DFT results

- U2Fe12P7 (P-6): r²SCAN plasma energy ħω_p 0.98 eV, root-mean-square Fermi velocity 1.15 ×10⁵ m/s, ρ0 × λ 70.7 ×10⁻¹⁶ Ω m², minimum plasma frequency 0.49 eV, largest principal value of ωp 1.54 eV, ρ0λ along the best axis 31.4 ×10⁻¹⁶ Ω m²
- rhombohedral Co12HfB6 (R-3m, #166): r²SCAN plasma energy ħω_p 2.78 eV, root-mean-square Fermi velocity 2.14 ×10⁵ m/s, ρ0 × λ 16.1 ×10⁻¹⁶ Ω m², minimum plasma frequency 2.63 eV, largest principal value of ωp 2.86 eV, ρ0λ along the best axis 16.0 ×10⁻¹⁶ Ω m²
- VW4Cr (P4/mmm): r²SCAN plasma energy ħω_p 6.35 eV, root-mean-square Fermi velocity 7.52 ×10⁵ m/s, ρ0 × λ 9.86 ×10⁻¹⁶ Ω m², minimum plasma frequency 6.18 eV, largest principal value of ωp 6.43 eV, ρ0λ along the best axis 9.79 ×10⁻¹⁶ Ω m²
- rhombohedral ScYS2 (R-3m, #166): r²SCAN plasma energy ħω_p 6.16 eV, root-mean-square Fermi velocity 7.57 ×10⁵ m/s, ρ0 × λ 10.4 ×10⁻¹⁶ Ω m², minimum plasma frequency 6.14 eV, largest principal value of ωp 6.18 eV, ρ0λ along the best axis 10.2 ×10⁻¹⁶ Ω m²
- SrRuIrAs2 (I-4m2): r²SCAN plasma energy ħω_p 3.43 eV, root-mean-square Fermi velocity 4.93 ×10⁵ m/s, ρ0 × λ 22.4 ×10⁻¹⁶ Ω m², minimum plasma frequency 2.57 eV, largest principal value of ωp 3.79 eV, ρ0λ along the best axis 19.4 ×10⁻¹⁶ Ω m²
- monoclinic V8C2N (C2/m, #12): r²SCAN plasma energy ħω_p 3.05 eV, root-mean-square Fermi velocity 2.64 ×10⁵ m/s, ρ0 × λ 14.7 ×10⁻¹⁶ Ω m², minimum plasma frequency 2.77 eV, largest principal value of ωp 3.30 eV, ρ0λ along the best axis 12.5 ×10⁻¹⁶ Ω m²
- hexagonal Al3MnNb2 (P63/mmc, #194): r²SCAN plasma energy ħω_p 2.38 eV, root-mean-square Fermi velocity 2.57 ×10⁵ m/s, ρ0 × λ 23.5 ×10⁻¹⁶ Ω m², minimum plasma frequency 2.22 eV, largest principal value of ωp 2.69 eV, ρ0λ along the best axis 19.3 ×10⁻¹⁶ Ω m²
- TiNi5Ge (P4/mmm): r²SCAN plasma energy ħω_p 2.60 eV, root-mean-square Fermi velocity 4.10 ×10⁵ m/s, ρ0 × λ 34.3 ×10⁻¹⁶ Ω m², minimum plasma frequency 2.50 eV, largest principal value of ωp 2.65 eV, ρ0λ along the best axis 34.1 ×10⁻¹⁶ Ω m²